We ran r²SCAN, with a core hole on tetragonal zinc silicon nitride (ZnSiN₂) (I4̄2d, tetragonal) (element: Si) and found that its mean Si 2p3/2 binding energy with a core hole is 99.33 eV and its range of the Si 2p3/2 binding energies over the sites is 0.00 eV.